DFT results

HSE run on monoclinic HfO₂ [P2₁/c, monoclinic], C_O–W_Hf center, charge -2, spin 1, on the O site with 4 Hf at a mean 2.20 Å, about C1 symmetry, nucleus: Hf with 6 O at 2.08 to 2.30 Å and 1 C at 2.10 Å, 3.88 Å from the atom with the most spin (remark: hardly checked against measurements for such a metal; the isotropic part lacks core polarization) finished: ¹⁷⁷Hf A-tensor eigenvalue of smallest magnitude = 10.1 MHz, hafnium-177 hyperfine interaction tensor eigenvalue with the middle absolute value = 10.7 MHz, hafnium-177 hyperfine interaction tensor eigenvalue farthest from zero = 14.4 MHz